Computed values

## CdMgGe₂P₄ [I-4], silver atom occupying a cadmium lattice site (AgCd), 1 in 5
MS-B86bl results
remark: doubtful: it includes the strain energy of another functional's geometry
substitutional energy: 1.11 eV

## ZnSnSe₂ [P6₃mc]
SevenNet-l3i5+D3(BJ) (machine-learned potential) results
remark: without LO-TO splitting
highest Γ-point phonon frequency: 240 cm^-1

## TaMnB4 [P6/mmm], Cu substituting for Mn, 1 in 8
DFT-r2SCAN results
remark: doubtful: it includes the strain energy of another functional's geometry
substitutional energy: 2.38 eV

## VNaCs₂O₄ [P2₁/m], (010)-oriented surface, 12.3 Å film
DFT-HSE06 results
calculated band gap Eg: 4.98 eV